Calculated properties

A H substitutional on N in cubic BN (neutral charge state, relaxed off-site H configuration) was studied in DFT (PBEsol) (remark: from a small supercell, whose images affect the defect strongly; rough, as a distortion around the defect is nearly unstable), where its longitudinal spring constant between hydrogen and its nearest boron atom among the neighbors of its relaxed and initial positions equals 27.8 eV/Å² and its k_stretch(H–B) for the 2nd–4th closest B to H among those adjacent to it or to its initial site equals 0.9 eV/Å².